{"compound": "product adduct in the gas-phase ligand-exchange reaction of NbH₃Cl₂ with SiH₄ to give NbH₄Cl and SiH₃Cl", "system": "singlet state", "method": "ωB97X-D3(BJ)", "Nb–Cl distance (bond broken in the reaction) [Å]": 4.25, "Nb-Cl Mayer bond order (bond broken by the reaction)": 0.04, "Si–H distance (bond broken in the reaction) [Å]": 3.35, "Si-H Mayer bond order (bond broken by the reaction)": 0.00, "separation of the niobium and hydrogen atoms between which the reaction forms a bond [Å]": 1.73, "Mayer bond order (MBO) of the Nb–H bond created during the reaction": 0.93}
{"compound": "wurtzite aluminum nitride", "system": "Si_Al-Ge_Al associate, charge +1, spin 1/2, about Cs symmetry, nucleus: Al with 4 N at 1.88 to 1.90 Å, 3.13 Å from the atom with the most spin, mean of 2 alike", "method": "HSE06", "remark": "this charge is never the stable one", "²⁷Al nuclear quadrupole coupling constant (NQCC) [MHz]": -2.93, "ηQ": 0.75, "atomic spin population (Voronoi partitioning) [electrons]": 0.004, "integrated s spin density inside the atomic PAW sphere [electrons]": -0.001, "local p-channel spin population (PAW-sphere projection) [electrons]": -0.002}
{"compound": "clean Si(001)-(2×1) surface", "system": "band of the As-H stretch of AsH2 bonded to Si (the lower in wavenumber of 2 such; one mode per cell) at the reacting site after the step AsH3(g) → AsH2* + H* (at the two atoms of one dimer (bare Si and bare C)), computational cell 2.4 nm² in area", "method": "rev-vdW-DF2", "remark": "the product may have lower forms", "⟨d⟩ of the stretching bonds [Å]": 1.541}
{"compound": "HfSiO₄ (hafnium silicate)", "space_group": "I4₁/amd", "system": "N_O center, μ_tot(q = +2) = 1 μB, μ_tot(q = +1) = 0 μB, q = +1 in a metastable atomic configuration", "method": "HISS", "remark": "one charge is never the lowest (negative U); the same atoms are lower as another defect; such values missed their lab check", "Eem^vert (e⁻ capture, initial q = +2) [eV]": 4.71, "vertical absorption energy for exciting an electron from the defect at charge +1 to the conduction band [eV]": 7.50, "vertical emission energy for recombination of a valence band hole with the defect in charge state +1 [eV]": 0.71, "vertical photoionization energy for hole emission from charge state +2 [eV]": 3.50}
{"compound": "Pd transport along the Σ11 (113)/[11̄0] symmetric tilt grain boundary in face-centred cubic Ir", "method": "PBEsol", "remark": "the same calculation in r2SCAN missed its lab check", "diffusion activation energy along [11̄0], including any defect formation [eV]": 2.93, "diffusion activation energy along [332̄], including any defect formation [eV]": 4.10, "change in diffusion activation energy from bulk to boundary (direction of lowest activation energy) [eV]": -1.61, "effective boundary activation energy with segregation, Qgb + E_seg, minus the bulk activation energy (lowest-Q direction) [eV]": -1.84}
{"compound": "TiO₂(101) (anatase, clean surface)", "system": "Cl atom (bonded to Al, and to Ti of the surface) of intact adsorbed AlMe2Cl, 0.86 nm⁻² coverage", "method": "PBEsol ΔSCF on r²SCAN+rVV10 geometries", "remark": "not checked against measurements", "ΔEB(Cl 2p3/2) relative to gaseous Me2AlCl, Cl bonded to Al [eV]": -1.38}
{"compound": "subsurface interstitial B under the Al/Co-terminated CoAl(110) surface", "system": "1.5 B atoms/nm², most stable site 2.15 to 4.3 Å deep", "method": "rev-vdW-DF2", "remark": "a whole plane shifted sideways, so it may depend on the slab's size", "max. host atom displacement [Å]": 0.79, "host-lattice strain energy [eV]": 2.21}
{"compound": "zinc blende aluminum antimonide", "system": "S_Sb center, charge +1, defect conc. 1E20 cm-3, w/o free-carrier scattering", "method": "PBEsol (partly with r²SCAN force constants) + T-matrix and Boltzmann transport", "remark": "the same calculation in r2SCAN missed its lab check on dopants that give free carriers; the defect's scattering is probably a little low", "lattice thermal conductivity κL at room temperature for a boundary mean free path of 20 nm [W/m-K]": 3.78, "lattice thermal conductivity κL at room temperature for a boundary mean free path of 100 nm [W/m-K]": 7.61, "lattice thermal conductivity κL at room temperature for a boundary mean free path of 1000 nm [W/m-K]": 15.3}
{"compound": "HfO₂:Sn (6.25 cat%) in the monoclinic P21/c phase", "system": "on a (111) polar-phase template at +2% epitaxial strain, in its own energetically favored orientation, one Hf₃₀Sn₂O₆₄ quasirandom configuration", "method": "HSE06 on r²SCAN+rVV10 geometries", "remark": "not checked against measurements", "highest occupied state relative to that of the polar Pca2_1 film (anion alignment) [eV]": -0.13, "CBM relative to the polar Pca21 film's CBM, anion-aligned [eV]": -0.09}
{"compound": "the aqueous cleavage of the Si-O bond of Si(OSiH3)2(OCH3)-OSiH3 (a cluster model of SiO2) by H3PO4", "system": "3 further explicit waters, etchant at 1 mol/L, associative path", "method": "PBE0-D3(BJ)/SMD//B3LYP-D4", "remark": "this method missed its lab check; in ωB97M-V/SMD it lies below a neighboring minimum, so is no barrier from that side", "ΔG‡ for Si-O bond cleavage via TS3 measured from the separated reactants at 25 °C [kJ mol⁻¹]": 75.5}
{"compound": "amorphous indium zinc oxide with an atomic In:Zn ratio of 5:1", "system": "O atom (bonded to 4 In; 2.13 Å from the defect) at an O vacancy (charge +2; the missing O was bonded to 4 In; nearest metals In at 2.3 Å, In at 2.7 Å, In at 2.7 Å, In at 2.9 Å and In at 3.5 Å)", "method": "LAK on r²SCAN geometries", "remark": "such values missed their lab check; a learned potential made the glass; includes a lasting rearrangement of the glass", "¹⁷O QCC (C_Q) [MHz]": 2.21}
{"compound": "amorphous gallium zinc oxide with an atomic Ga:Zn ratio of 2:1", "system": "O atom (bonded to 3 Ga; 2.20 Å from the defect) at an O vacancy holding two H (charge +2; as one H on metal and a hydroxyl; the missing O was bonded to 2 Ga and 1 Zn; nearest metals Zn at 1.7 Å, Ga at 1.8 Å, Ga at 3.1 Å, Ga at 3.3 Å and Ga at 3.3 Å)", "method": "r²SCAN", "remark": "such values missed their lab check; a learned potential made the glass; includes a lasting rearrangement of the glass", "¹⁷O QCC (C_Q) [MHz]": 5.16, "asymmetry parameter η of the electric field gradient tensor": 0.76}
{"compound": "beta-Si3N4", "space_group": "P63/m", "system": "Tc on Si's site, net spin 0 μB at charge -1 and 1 μB at charge -2", "method": "HSE06", "ε(-/2-) − Ev [eV]": 4.71, "Ec − ε(-/2-) [eV]": 1.06}
{"compound": "wurtzite GaN", "space_group": "P63mc", "system": "Sr on Ga's site, charge +1, spin 1, about Cs symmetry, nucleus: Ga with 4 N at 1.93 to 1.95 Å, 4.64 Å from the atom with the most spin, mean of 2 alike", "method": "HSE06", "remark": "rough, as it's sensitive to the k-mesh; the isotropic part lacks core polarization", "⁶⁹Ga principal hyperfine coupling constant (smallest in magnitude) [MHz]": -0.55, "gallium-69 hyperfine parameter along the principal axis of second-strongest coupling [MHz]": -5.06, "principal value of A(⁶⁹Ga) with the greatest magnitude [MHz]": -5.21}
{"compound": "rutile-type TiO₂ with 1 In and 1 V substituted on the Ti sublattice per 16-formula-unit cell", "system": "most stable configuration found, fully relaxed cell, monoclinic Cm, parent rutile axes with a ≤ b, monodomain, constant strain, T = 0 K", "method": "r²SCAN+rVV10 with PBEsol's Born charges and ε∞", "remark": "this method missed its lab check; the cell is polar, so this may be a frozen ferroelectric's response; undoped rutile TiO2 comes out much too soft", "εr along c between E = −1 and +1 MV/cm": 202, "P(1 MV/cm) − P(0) along c in the stiffer sense [μC cm⁻²]": 14.16, "U_stored (1 MV/cm, E ∥ c, stiffer polarity) [J/cm³]": 6.26, "polarization change ΔP from 0 to 1 MV/cm along the softer of the ±c directions [μC cm⁻²]": 21.42, "stored energy density at 1 MV/cm along c (softer field polarity) [J/cm³]": 9.30}
{"compound": "InAl₃As₄", "space_group": "P4̄3m", "system": "Ruᵢ center, chemically ordered alloy", "method": "DD-RSH-CAM", "remark": "a lower state may be missing; this method missed its lab check on levels", "photoluminescence linewidth at room temperature for recombination of a conduction-band electron with the defect in charge state +1 [eV]": 0.27}